First-principles data

GGA-PBEsol gives the WIr2Al(110) surface (No. 123) (d_slab = 6.0 Å) a DOS near EF (about ±0.2 eV) of 0.764 states/eV per atom. r2SCAN meta-GGA predicts that the YCo2BGe(100) surface (No. 107) (d_slab = 7.4 Å) has a DOS near EF (about ±0.2 eV) of 0.450 states/eV per atom. AM05 predicts that the Ti4TaRu5(110) surface (No. 123) (d_slab = 4.3 Å) (remark: doubtful) has a DOS near EF (about ±0.2 eV) of 0.624 states/eV per atom. GGA-PBEsol predicts that ScHfP2 (No. 166) has a DOS near EF (about ±0.2 eV) of 0.348 states/eV per atom and an average electron speed at the Fermi level of 6.888 10⁵ m/s. HSE06 hybrid DFT gives a (0001) film of Ca2Mg4Zn (approximately 15 Å thick, indexed in the unit cell of the ordered structure) a DOS near EF (about ±0.2 eV) of 0.569 states/eV per atom. HSE03 gives the Mn2Zr2CGe2(100) surface (No. 139) (d_slab = 3.8 Å) a DOS near EF (about ±0.2 eV) of 0.420 states/eV per atom, a spin polarization around the Fermi energy of 25.62 % and a max. atomic spin moment ms of 4.301 μ_B. r2SCAN meta-GGA gives the Ba4Zn2In(10-11) surface (No. 166) (d_slab = 9.8 Å) a DOS near EF (about ±0.2 eV) of 0.805 states/eV per atom. r2SCAN+SOC gives the InPd4Sb3(010) surface (No. 44) (d_slab = 16.8 Å) a DOS near EF (about ±0.2 eV) of 0.539 states/eV per atom. GGA-PBEsol predicts that the CaMgAu2(11-20) surface (No. 166) (d_slab = 11.6 Å) has a DOS near EF (about ±0.2 eV) of 0.406 states/eV per atom. GGA-PBEsol gives the WPd4(001) surface (No. 87) (d_slab = 3.8 Å) a DOS near EF (about ±0.2 eV) of 1.011 states/eV per atom. r2SCAN+SOC predicts that the Ti2PtSi2(100) surface (No. 127) (d_slab = 15.4 Å) has a DOS near EF (about ±0.2 eV) of 0.620 states/eV per atom. HLE17 gives Ga2SnBi2 (No. 139) a DOS near EF (about ±0.2 eV) of 0.467 states/eV per atom.